crystal & case & method & remark & result \\
\hline
Ir(111) with a quarter monolayer of O & - & PBEsol & the added element's arrangement is assumed & electron work function 5.71 eV \\
initially bare Cu(111), after adsorbing 1.5 H per nm² & 0.66 nm² cell & RPBE//r²SCAN+rVV10 & r2SCAN+rVV10 missed its lab check on level shifts & WF 4.64 eV; work-function difference, modified minus unmodified surface -0.02 eV \\
Au2 on S-deficient monolayer MoS$_{2}$ (freestanding, one S vacancy per 16 top S sites) & energetically best mounded or standing shape & r²SCAN+rVV10 & - & closest Au···Au contact within the cluster 2.50 Å; nearest-neighbor distance to a surface Mo atom 2.76 Å; cluster charge by Bader (QTAIM) partitioning -0.53 e; m$_{s}$ of the cluster (Hirshfeld, net) 0.0 Bohr magnetons; cluster adhesion energy referenced to the unrelaxed gas-phase cluster in its supported shape (positive means bound) 3.21 eV \\
dried a-SiO$_{2}$ substrate with strained Si exposed at the surface and free OH at 1.4 groups/nm² & reaction SiH4 → SiH3* + H* (opening one of the surface's Si-O bonds), lateral cell area: 1.45 nm² & r²SCAN+rVV10 & one patch of a glass that a learned potential made; the slab has a lower form & d$_{TS}$(Si–O) of the bond formed in the reaction 2.12 Å; d$_{TS}$(H–Si) of the bond formed in the reaction 1.68 Å; Si–H separation at the saddle point for the bond that breaks 1.59 Å; O–Si separation at the saddle point for the bond that breaks 1.79 Å; lower bound on ν$_{imag}$ of the transition state 142 cm-1; zero-point energy correction to the transition-state energy relative to the separated reactants 0.08 eV \\
gaseous Mo(OEt) & name: ethoxomolybdenum & ωB97X-D3(BJ) & - & Hirshfeld charge on Mo 0.28 e; Hirshfeld partial charge of the ethoxo group -0.28 e; unpaired spin population on molybdenum from Hirshfeld analysis 4.81; OEt Hirshfeld spin population 0.19 \\
monoclinic P21/c HfO$_{2}$ co-doped with In (3.12%) and Ta (3.12%) on the cation sublattice & zero external stress, random alloy modelled by one Hf$_{30}$InTaO$_{64}$ SQS & r²SCAN+rVV10 & - & effective coordination of O atoms 3.4; average bond length of O 2.125 Å \\
dissociation of adsorbed CH$_{3}$CH$_{2}$CH$_{3}$ into adsorbed CH$_{3}$CH$_{2}$CH$_{2}$ and H on Mo(111) & - & rev-vdW-DF2 & - & carbon-hydrogen distance in the activated complex (bond being broken) 1.50 Å; imaginary frequency of the transition state (magnitude, rigid slab) 841 cm-1; total net Bader charge of the adsorbed species in the TS geometry -0.31 e; zero-point energy contribution to the forward activation barrier -0.17 eV \\
an extra Ru atom in amorphous SiBCN with 8% H & charge 0, mean over cells' lowest sites & HSE06 on r²SCAN geometries & not checked against measurements; the glass is a bond-switching model; the guest binds to a flaw of the glass in some cells; the glass settled further in some cells & solution energy relative to a free Ru atom -4.89 eV \\
a-Al$_{2}$O$_{3}$ with an OH site density of 7.2 sites/nm² & reaction O-H* + MoOF4 → O-MoOF3* + HF at a full inhibitor layer of acetylacetone (enol) (bound by Hacac + OH* → C5H7O2* + H2O; 3.6 per nm²), less one molecule per cell,, lateral cell area: 1.11 nm² & r²SCAN+rVV10 & one patch of a glass that a learned potential made; the slab has a lower form & Bader charge of the reacting O atom at the transition state -1.24 e; Bader charge of the reacting H atom at the transition state 0.66 e; Bader charge of the reacting Mo atom at the transition state 2.97 e; Bader charge of the reacting F atom at the transition state -0.77 e \\
B_Si substitutional defect at the (114) symmetric [1$\bar{1}$0]-tilt grain boundary in C11b MoSi$_{2}$ & A = 0.81 nm² per solute & RPBE & not checked against measurements; the fracture surfaces are metastable & Rice-Wang change in work of separation per solute atom, solute at its most stable site on either fracture surface (negative if embrittling) 0.33 eV \\
amorphous In-Ga oxide (In:Ga = 1:1) & O atom (bonded to 1 In and 2 Ga; 3.88 Å from the defect) at interstitial H (charge +1; as a hydroxyl; nearest metals Ga at 2.4 Å, In at 2.7 Å, Ga at 2.8 Å, In at 2.9 Å and In at 3.1 Å) & LAK on r²SCAN geometries & such values missed their lab check; a learned potential made the glass; includes a lasting rearrangement of the glass & ¹⁷O QCC (C_Q) 5.77 MHz \\
gas-phase dissociation AsH2(vinyl) → AsH2 + C2H3 & - & r²SCAN-D4//ωB97X-D3(BJ) & not checked against measurements & bond dissociation energy at 0 K 2.81 eV \\
amorphous oxide of In and Zn in the atomic ratio 1:5 & Zn atom (neighbours O at 1.90 and 1.93 Å; nearest metal Zn at 2.69 Å; 2.02 Å from the defect) at an O vacancy (charge +1; the missing O was bonded to 1 In and 4 Zn; nearest metals Zn at 2.0 Å, Zn at 2.0 Å, Zn at 2.0 Å, In at 2.5 Å and Zn at 2.7 Å) & HSE06 on r²SCAN geometries & a learned potential made the glass; it may ionize in a larger cell; this form is never the stable one in HSE06 & spin-up minus spin-down s-electron count in the atomic PAW sphere 0.031 electrons; α minus β p-electron population in the atom's PAW sphere 0.029 electrons; atomic d spin population ρ$_{d}$ within the PAW radius 0.010 electrons \\
clean (110) facet of W & TiCl4 adsorbed, lateral cell area: 1.13 nm² & r²SCAN+rVV10 & - & change in the cell's dipole moment on adsorption (positive if its positive end points outward) 0.21 e Å; adsorption-induced change in work function, ΔW -0.33 eV; zero-point energy correction to the adsorption energy 0.01 eV; entropy change on adsorption (harmonic approximation, 250 °C, 1 bar) -179 J/(mol K) \\
amorphous InGaZnO4 & In atom (bonded to 5 O; 3.74 Å from the defect) at an O vacancy holding one H (charge -1; as H on metal; the missing O was bonded to 1 In and 2 Zn; nearest metals Zn at 1.9 Å, In at 2.2 Å, Zn at 2.4 Å, Ga at 3.0 Å and Zn at 3.5 Å) & HSE06 on r²SCAN geometries & such values missed their lab check, which had only other elements; a learned potential made the glass; metals trap two of the electrons, and in HSE06 such forms are almost never as stable as charge +1 & indium-115 quadrupolar coupling C_Q 231 MHz \\
a free-standing (001) film of 8 cation layers cut from antipolar orthorhombic (Pbca) HfO2 & indexed on a 10.0 × 5.2 × 5.0 Å cell, bare & r²SCAN on r²SCAN+rVV10 geometries & not checked against measurements & surface formation energy (mean of both faces) 1.93 J/m²; energy with respect to the bulk monoclinic (P21/c) phase 434.8 meV per cation; total energy of the corresponding bulk phase relative to the bulk m-phase (P21/c) 44.1 meV per cation; absolute electrostatic potential energy difference between the vacuum regions on either side of the slab 0.00 eV \\